DFT results

Task: estimate the CCSD(T)//ωB97X-D3(BJ) result for dissociative electron attachment to gas-phase H2S2 yielding H⁻ and HSS (parent molecule: disulfane) (remark: not checked against measurements).
Answer: minimum energy thermochemically required for the reaction at 0 K 2.38 eV

Q: What does B2GP-PLYP-D3(BJ)//ωB97X-D3(BJ) give for the gas-phase dissociative ionization e⁻ + InCl2(dmp) → InCl(dmp)⁺ + Cl + 2 e⁻ (dmp: 3-dimethylaminopropyl) (remark: not checked against measurements)?
A: The minimum energy thermochemically required for the reaction at 0 K is 10.00 eV.

Task: estimate the B2GP-PLYP-D3(BJ)//ωB97X-D3(BJ) result for the Si⁻ + Br channel of DEA to gaseous SiBr (remark: not checked against measurements).
Answer: minimum energy thermochemically required for the reaction at 0 K 2.45 eV

Q: What does r²SCAN-D4//ωB97X-D3(BJ) give for the gas-phase dissociative ionization e⁻ + SiF2Cl → SiFCl + F⁺ + 2 e⁻ (remark: not checked against measurements)?
A: The minimum energy thermochemically required for the reaction at 0 K is 22.38 eV.

Task: estimate the r²SCAN-D4//ωB97X-D3(BJ) result for the gas-phase dissociative electron attachment e⁻ + InMeCl → InMe⁻ + Cl (remark: not checked against measurements).
Answer: minimum energy thermochemically required for the reaction at 0 K 2.69 eV

Task: estimate the CCSD(T)//ωB97X-D3(BJ) result for the gas-phase ion-pair formation e⁻ + BHMe → BMe⁺ + H⁻ + e⁻ (remark: not checked against measurements).
Answer: minimum energy thermochemically required for the reaction at 0 K 11.18 eV

Task: estimate the PBE0-D3(BJ)//ωB97X-D3(BJ) result for the reaction NBr2(g) + e⁻ → NBr⁺(g) + Br(g) + 2e⁻ (remark: not checked against measurements).
Answer: minimum energy thermochemically required for the reaction at 0 K 12.23 eV

Q: What does B2GP-PLYP-D3(BJ)//ωB97X-D3(BJ) give for the gas-phase dissociative electron attachment e⁻ + Co(NMe2)2 → Co(NMe2) + NMe2⁻ (remark: not checked against measurements; a ground state's spin is unsure)?
A: The minimum energy thermochemically required for the reaction at 0 K is 2.72 eV.

Q: What does CCSD(T)//ωB97X-D3(BJ) give for the gas-phase ion-pair formation e⁻ + Ir(C4H6) → Ir⁻ + 1,3-C4H6⁺ + e⁻ (ligand: butadiene) (remark: not checked against measurements; some of this molecule's thresholds have a large triples correction)?
A: The minimum energy thermochemically required for the reaction at 0 K is 9.66 eV.

Q: What does PBE0-D3(BJ)//ωB97X-D3(BJ) give for the gas-phase dissociative electron attachment e⁻ + AlBr3(C2H4) → AlBr2(C2H4) + Br⁻ (remark: not checked against measurements)?
A: The minimum energy thermochemically required for the reaction at 0 K is 0.28 eV.

Q: What does ωB97M-V//ωB97X-D3(BJ) give for the gas-phase EI fragmentation pathway ScFCl2 + e⁻ → ScCl2 + F⁺ + 2e⁻ (remark: not checked against measurements)?
A: The minimum energy thermochemically required for the reaction at 0 K is 24.11 eV.

Task: estimate the r²SCAN-D4//ωB97X-D3(BJ) result for the gas-phase dissociative ionization e⁻ + BMe(OH2) → BMe + H2O⁺ + 2 e⁻ (remark: not checked against measurements).
Answer: minimum energy thermochemically required for the reaction at 0 K 12.56 eV

Q: What does B2GP-PLYP-D3(BJ)//ωB97X-D3(BJ) give for the gas-phase dissociative ionization e⁻ + TaF5(OMe2) → TaF4(OMe2) + F⁺ + 2 e⁻ (remark: not checked against measurements)?
A: The minimum energy thermochemically required for the reaction at 0 K is 23.73 eV.

Task: estimate the CCSD(T)//ωB97X-D3(BJ) result for the gas-phase ion-pair formation e⁻ + SbH2(vinyl) → SbH(vinyl)⁺ + H⁻ + e⁻ (remark: not checked against measurements).
Answer: minimum energy thermochemically required for the reaction at 0 K 9.78 eV

Q: What does ωB97M-V//ωB97X-D3(BJ) give for dissociative electron attachment to gas-phase SiHBr3 yielding Br⁻ and SiHBr2 (remark: not checked against measurements)?
A: The minimum energy thermochemically required for the reaction at 0 K is 0.63 eV.

Q: What does PBE0-D3(BJ)//ωB97X-D3(BJ) give for the gas-phase dissociative electron attachment e⁻ + HfCl2(OtBu) → HfCl2⁻ + OtBu (remark: not checked against measurements)?
A: The minimum energy thermochemically required for the reaction at 0 K is 4.07 eV.

Q: What does CCSD(T)//ωB97X-D3(BJ) give for the gas-phase dissociative ionization e⁻ + SiMe2F2 → SiMeF2 + CH3⁺ + 2 e⁻ (remark: not checked against measurements)?
A: The minimum energy thermochemically required for the reaction at 0 K is 13.99 eV.

Task: estimate the r²SCAN-D4//ωB97X-D3(BJ) result for gas-phase H⁺ formation via e⁻ + C2F5CH=CH2 → H⁺ + CF3CF2CHCH + 2e⁻ (parent molecule: 3,3,4,4,4-pentafluoro-1-butene).
Answer: minimum energy thermochemically required for the reaction at 0 K 18.17 eV

Q: What does CCSD(T)//ωB97X-D3(BJ) give for the gas-phase dissociative ionization e⁻ + COS → CO⁺ + S + 2 e⁻ (remark: not checked against measurements)?
A: The minimum energy thermochemically required for the reaction at 0 K is 17.06 eV.

Q: What does ωB97M-V//ωB97X-D3(BJ) give for the gas-phase ion-pair formation e⁻ + ZrCp(NH2)3 → Zr(NH2)3⁺ + Cp⁻ + e⁻ (remark: not checked against measurements)?
A: The minimum energy thermochemically required for the reaction at 0 K is 8.08 eV.

Q: What does B2GP-PLYP-D3(BJ)//ωB97X-D3(BJ) give for the electron-induced heterolysis SiH3(OCH2CF3) → SiH3⁺ + OCH2CF3⁻ in the gas phase (remark: not checked against measurements)?
A: The minimum energy thermochemically required for the reaction at 0 K is 10.29 eV.

Q: What does ωB97M-V//ωB97X-D3(BJ) give for the gas-phase dissociative electron attachment e⁻ + Rh(iPr-amd)(CO)2 → Rh(CO)2⁻ + iPr-amd (iPr-amd: N,N'-diisopropylacetamidinato) (remark: not checked against measurements)?
A: The minimum energy thermochemically required for the reaction at 0 K is 2.13 eV.

Task: estimate the PBE0-D3(BJ)//ωB97X-D3(BJ) result for the gas-phase EI fragmentation pathway CoCl2(C2H4) + e⁻ → CoCl(C2H4) + Cl⁺ + 2e⁻ (remark: not checked against measurements).
Answer: minimum energy thermochemically required for the reaction at 0 K 15.96 eV

Task: estimate the r²SCAN-D4//ωB97X-D3(BJ) result for the gas-phase dissociative ionization e⁻ + SnEt3Cl → SnEt2Cl⁺ + C2H5 + 2 e⁻ (remark: not checked against measurements).
Answer: minimum energy thermochemically required for the reaction at 0 K 9.20 eV